Computed values

crystal; symmetry; system; theory; remark; result
LaPTe (010); Pnma, orthorhombic; 8.0 Å film; HSE06 hybrid DFT; doubtful: it includes the strain energy of another functional's geometry; specific surface energy 0.70 J m⁻²
Ga3S4; I41/amd, tetragonal; zinc at the gallium position (4-fold site), 1 in 12; OFR2; -; electronic DOS in a window of about ±0.4 eV centered on the Fermi energy 0.228 states/eV per atom